Computed values

Crystal; Space group; Case; Theory; Remark; Result
tetragonal TiRh4Zn2Ge; P4/mmm; -; LDA+SOC; -; density of states within about 0.2 eV of the Fermi level 0.314 states/eV per atom
tetragonal ScNbMoGa; P4mm; +1% biaxial strain in the (110) plane; r2SCAN+rVV10; -; "density of states within about 0.2 eV of the Fermi level 0.657 states/eV per atom; mean Fermi velocity 3.389 10⁵ m/s; energy relative to the unstrained cell 2.123 meV/atom; mean in-plane stress, positive in tension 1.964 GPa"
Ag2CuAl; P4mm; -; TM; -; "density of states within about 0.2 eV of the Fermi level 0.253 states/eV per atom; mean Fermi velocity 9.358 10⁵ m/s"
tetragonal CrNi3Zn2; P4/mmm; on the lattice of MoNi3Zn2; mBEEF; -; density of states within about 0.2 eV of the Fermi level 0.716 states/eV per atom
tetragonal Ca3Zn2Ga; P4/mmm; +1% biaxial strain in the (100) plane, other dimensions held; r2SCAN+SOC; -; "density of states within about 0.2 eV of the Fermi level 0.496 states/eV per atom; energy relative to the unstrained cell 1.270 meV/atom; mean in-plane stress, positive in tension 0.870 GPa"
orthorhombic AlFeO3; Amm2; -; optB88-vdW; not the ground state; "density of states within about 0.2 eV of the Fermi level 0.485 states/eV per atom; spin polarisation near the Fermi level -66.84 %; largest spin moment on one atom 2.867 μB"
tetragonal WPtAg; P4/nmm; +2.4% biaxial strain in the (001) plane, other dimensions held; r2SCAN+D3(BJ)-ATM+SOC; -; "density of states within about 0.2 eV of the Fermi level 0.408 states/eV per atom; energy relative to the unstrained cell 27.45 meV/atom; mean in-plane stress, positive in tension 10.77 GPa"
Ti2TaMo3; Cmmm; +1% uniaxial strain along [100]; DFT (r2SCAN); -; "density of states within about 0.2 eV of the Fermi level 1.440 states/eV per atom; energy relative to the unstrained cell 0.332 meV/atom; uniaxial stress, positive in tension 0.651 GPa"
trigonal Bi3Sb2Te; P-3m1; -; BEEF-vdW; -; density of states within about 0.2 eV of the Fermi level 0.679 states/eV per atom
rhombohedral Zr3N2; R-3c; -; DFT-PBEsol; -; density of states within about 0.2 eV of the Fermi level 0.429 states/eV per atom
tetragonal MgLa; P4/nmm; -; mBEEF; -; density of states within about 0.2 eV of the Fermi level 1.048 states/eV per atom
trigonal Ga3AsSb2; P3m1; at 8 GPa; DFT (r2SCAN); -; density of states within about 0.2 eV of the Fermi level 0.013 states/eV per atom